Simulation summary

## rocksalt ZnO, +4.5% shear strain between [110] and [001]
GW (G0W0@PBE) results
theoretical direct band gap: 2.758 eV
observed: unstrained ZnO (hexagonal, P63mc): band gap 3.3 eV

## NbInC2 (P6_3mc, hexagonal)
DFT (PBE) results
remark: doubtful
density ρ: 6.151 g/cm3
mean distance d_avg of the 4 nearest atoms from the In site: 2.250 Å